First-principles data

compound & symmetry & method & DOS within ~0.2 eV of EF [states/eV per atom] & Fermi-surface average of vF [10⁵ m/s] \\
\hline
trigonal germanium(IV) selenide & P-3m1 & PBE & 0.287 & 3.222 \\